Calculated properties

DFT-PBEsol run on β-NiAl finished: electronic density of states near the Fermi level (within about 0.2 eV) = 0.422 states/eV per atom, average vF = 6.964 10⁵ m/s